Simulation summary

Crystal, Space group, Case, Method, Result
monoclinic Ca₂Mg₉La, C2/m, -, PBEsol, density of states within about 0.4 eV of the Fermi level 0.688 states/eV per atom
tetragonal Ta₄Mo₃WN₄, I4mm, -, r2SCAN, density of states within about 0.4 eV of the Fermi level 0.226 states/eV per atom; energy of mixing from TaMoN and TaWN in the P4/nmm structure -0.824 meV/atom
trigonal Sr₂CaAg₃, P3̄m1, -, SOGGA, density of states within about 0.4 eV of the Fermi level 0.706 states/eV per atom
tetragonal Ag₆SnSb, P4/mmm, "In(Sn), 1-in-4 replacement", r2SCAN+SOC, density of states within about 0.4 eV of the Fermi level 0.282 states/eV per atom